r2SCAN run on TaPt2 (Immm) finished: enthalpy of formation = -0.80 eV per atom
PET-OMat-S (machine-learned potential) run on Al₂Co₆Y₃Zr (R3m) finished: enthalpy of formation = -0.33 eV per atom
LDA run on Be₄Se₂Te₃Zn (I-4m2) (remark: doubtful: it includes the strain energy of another functional's geometry) finished: enthalpy of formation = -0.48 eV per atom
rSCAN run on Au₄HfMn (P4/mmm) (remark: doubtful: it includes the strain energy of another functional's geometry) finished: enthalpy of formation = -0.45 eV per atom